Computed values

Crystal  System  Functional  Remark  Binding energy (positive if bound) relative to interstitial H 5.3 Å into the amorphous In3GaZn2O8 (Fermi level at the VBM of amorphous In3GaZn2O8) [eV]
N replacing O, plus added H, near the interface of an amorphous Al₂O₃ layer on amorphous In₃GaZn₂O₈  0.1 Å into the a-In₃GaZn₂O₈ from interface 1  r2SCAN  one site in one model; includes a wider rearrangement of the stack; its depth differs with its charge; the passivant doesn't stay bonded at the defect; not checked against measurements  -1.02